DFT results

According to r2SCAN meta-GGA, Y<sub>2</sub>FeCo<sub>3</sub> (space group R-3m, rhombohedral) has a largest atomic moment of 2.67 μB, a magnetisation of 0.62 T, a size of the spin polarisation at Fermi level of 55 % and a lead of parallel spins over the best other order of 105 meV per magnetic atom.
According to r2SCAN+D4, silver selenide (space group Pbcm, orthorhombic) has a magnetic moment of 0.00 μB per atom.
According to r2SCAN meta-GGA, La<sub>2</sub>IrSi (space group Pmn2<sub>1</sub>, orthorhombic) has a density of 8.18 g/cm³, a cohesive energy of 5.72 eV/atom and a states at Fermi level of 1.16 per eV per atom.
According to r2SCAN meta-GGA, double perovskite Sr<sub>2</sub>CoOsO<sub>6</sub> (space group I4/m, tetragonal) has a formation energy of -2.10 eV per atom.
According to r2SCAN meta-GGA, TiICl2 (space group C2/m) (bands: r2scan) has a width W of the frontier d bands of 0.84 eV, a strongest hopping in the frontier d bands of 0.143 eV, a dimensions in which the strong hoppings join the ions of 2 and a spread of the frontier d orbitals' levels of 0.15 eV.
According to r2SCANh, lutetium oxyhydroxide (space group Pnma, orthorhombic) has a formation energy of -2.86 eV per atom.
According to PBEsol, harmonic, CsZn4P3 (space group #123) (element: Cs) has a lowest optical phonon at Γ (negative if imaginary) by PBEsol of 48 cm⁻¹, a highest phonon at Γ without the LO shift by PBEsol of 315 cm⁻¹, a lowest phonon among the waves that double the cell (negative if imaginary) by PBEsol of 28 cm⁻¹, a most imaginary phonon (negative, or 0 if there is none) by PBEsol of 0 cm⁻¹, a top of the phonon spectrum by PBEsol of 320 cm⁻¹ and a mean phonon frequency by PBEsol of 162 cm⁻¹.
At the r2SCAN meta-GGA level, NaYSe<sub>2</sub> (space group P2/m, monoclinic) shows a formation energy of -1.96 eV per atom.
According to DFT (PBE), Cs4Cu3F8 (space group I4/mmm) has a volume of 24.3 Å³ per atom.
At the r2SCAN meta-GGA level, PtAlSn (space group F-43m, cubic) shows a formation energy of -0.70 eV per atom.
According to r2SCAN+U, Rb<sub>7</sub>V<sub>2</sub>Cl<sub>11</sub> (space group C2/m, monoclinic) has a volume of 29.2 Å³ per atom.
According to r2SCAN meta-GGA, NaY(CO3)2 (space group P2) has a magnetic moment of 0.00 μB per atom.